With DFT-r2SCAN, we obtain for the (010) facet of CuNbO<sub>3</sub> [P2<sub>1</sub>/c] (terminated by 2 O over O) an E<sub>surf</sub> of 0.95 J m⁻².
Calculations on the (100) surface of Fe2CuGe2 [Pmma] (ending in half a plane of FeCu over FeGe2) with DFT-r2SCAN yield a magnetization integrated within the sphere around each topmost Fe atom of 2.91 μ_B.
Calculations on the (110) facet of CoNiAs<sub>4</sub> [P2/m] (terminated by 2 As over CoNi) with DFT-r2SCAN yield an E<sub>surf</sub> of 0.86 J m⁻².
With r2SCAN+rVV10, we obtain for SrPuO<sub>2</sub>(TeO<sub>3</sub>)<sub>2</sub> [C2/m] a depth of the monolayer conduction band minimum below the vacuum level of 4.21 eV, a monolayer total magnetic moment of 2 μB per formula unit, a layer thickness d (between outermost atomic centres) of 4.96 Å, a bulk interlayer spacing of 6.17 Å and a shortest interlayer contact of 2.89 Å.